First-principles data

Formula; Symmetry; Theory; Direct absorption edge (α = 1 μm⁻¹) [eV]; Theoretical absorption onset energy minus bandgap [eV]; Direct absorption edge (α = 10 μm⁻¹) [eV]; Direct absorption coefficient at 589 nm [per μm]; Limiting efficiency of a 0.5-micrometre-thick solar cell based on the direct absorption spectrum [%]
CuLi6B4O10; No. 2; r2SCAN shifted to the HSE06 gap; 5.30; 1.33; 5.74; 0.00; 0.0
CuAgTlBr3; No. 11; r2SCAN+rVV10 shifted to the HSE06 gap; 3.49; 0.31; 4.11; 0.00; 1.5
CrMgK2F6; No. 139; r2SCAN+U shifted to the HSE06 gap; 4.29; 0.03; 9.42; 0.00; 0.0
C20H15FN2O2; No. 2; r2SCAN+rVV10 shifted to the HSE06 gap; 3.68; 0.03; 3.99; 0.00; 0.6
Mn3Mg2O8; No. 12; r2SCAN+U shifted to the HSE06 gap; 3.81; 0.11; 4.10; 0.00; 0.2
ZnC2O4N4H6; No. 7; r2SCAN+rVV10 shifted to the HSE06 gap; 7.20; 0.28; 7.72; 0.00; 0.0
C18H15NO5; No. 9; r2SCAN+rVV10 shifted to the HSE06 gap; 4.16; 0.03; 5.05; 0.00; 0.0
C8H12CuN4O6V2; No. 14; r2SCAN+rVV10 shifted to the HSE06 gap; 3.97; 0.85; 4.49; 0.00; 0.8